First-principles data

Calculations on dissolved Ni in RuSi (Pm-3m, no. 221) (chemical potentials bounded by the elemental phases or spontaneous vacancy formation, competing compounds not considered) with PBEsol on r2SCAN geometries (remark: the same calculation in r2SCAN missed its lab check; this route is in doubt) yield a Q (V_Ru mechanism, equilibrium, Ru-rich, from the most stable site) of 5.56 eV and a Q (V_Ru mechanism, equilibrium, Si-rich, from the most stable site) of 3.97 eV.
Calculations on dissolved Zn in Al$_{3}$Ru$_{2}$ (I4/mmm, no. 139) (chemical potentials bounded by the elemental phases or spontaneous vacancy formation, competing compounds not considered) with optB86b-vdW on r2SCAN geometries (remark: the same calculation in r2SCAN missed its lab check; this route is in doubt) yield a Q (V_Ru mechanism, equilibrium, Ru-rich, from the most stable site) of 6.69 eV, a Q (V_Al mechanism, equilibrium, Ru-rich, from the most stable site) of 2.66 eV, a Q (V_Ru mechanism, equilibrium, Al-rich, from the most stable site) of 3.50 eV and a Q (V_Al mechanism, equilibrium, Al-rich, from the most stable site) of 5.05 eV.
Calculations on dissolved Sb in TiRu (Pm-3m, no. 221) (chemical potentials bounded by the elemental phases or spontaneous vacancy formation, competing compounds not considered) with RPBE on r2SCAN geometries (remark: the same calculation in r2SCAN missed its lab check; this route is in doubt) yield a Q (V_Ru mechanism, equilibrium, Ru-rich, from the most stable site) of 8.71 eV and a Q (V_Ru mechanism, equilibrium, Ti-rich, from the most stable site) of 4.71 eV.
With optB86b-vdW on r2SCAN geometries, we obtain for dissolved Hf in AlRu (Pm-3m, no. 221) (chemical potentials bounded by the elemental phases or spontaneous vacancy formation, competing compounds not considered) (remark: the same calculation in r2SCAN missed its lab check; this route is in doubt) a Q (V_Ru mechanism, equilibrium, Ru-rich, from the most stable site) of 5.70 eV, a Q (V_Al mechanism, equilibrium, Ru-rich, from the most stable site) of 5.69 eV, a Q (V_Ru mechanism, equilibrium, Al-rich, from the most stable site) of 2.55 eV and a Q (V_Al mechanism, equilibrium, Al-rich, from the most stable site) of 7.57 eV.